Computed values

crystal & space group & functional & result \\
\hline
MgAu$_4$Zn$_2$Sn intermetallic & #166 & r²SCAN & C$_{11}$ 139 GPa; C$_{12}$ 85.5 GPa; C$_{13}$ 59.6 GPa; C$_{33}$ 83.1 GPa; C$_{44}$ 4.9 GPa; C$_{14}$ -5.4 GPa \\
V$_3$W$_4$Mo$_4$ intermetallic & #12 & r²SCAN & C$_{46}$ -25.9 GPa \\